{"formula": "CdZn2Sb2", "sg": "P-42m", "xc": "DFT (PBEsol)", "remark": "doubtful", "near-Fermi-level density of states (DOS, window half-width ≈ 0.2 eV) [states/eV per atom]": 0.223}
{"formula": "Sn4SeTe3", "sg": "P4/mmm", "xc": "MACE-MPA-0 (machine-learned potential)", "mean atomic volume [Å³/atom]": 31.5}
{"formula": "Hf3ZrO8", "sg": "P-42m", "xc": "DFT (PBEsol)", "E_form [eV/atom]": -3.62}
{"formula": "spinel silicon nitride", "case": "at 4 GPa", "lab value": "Si3N4 (amorphous): electron mass = 0.5 m_e (film, approximate value)", "xc": "DFT (PBE)", "CBM effective mass [m_0]": 0.38}